fluorinated monoclinic HfO2(-111) with a surface F density of 18.3 × 10¹⁴ cm⁻², Cl atom (bonded to Al; one of 2 alike) of intact adsorbed AlCl3, surface concentration Γ = 0.76 nm⁻² / r2SCAN ΔSCF on r2SCAN+rVV10 geometries (remark: its lab check passed, but had no case like this; the surface is metastable, as it has a lower form; a bond of the surface opens) / EB(Cl 2p3/2) (adsorbate-free surface E_vac = 0, calibrated to one experimental line): 205.72 eV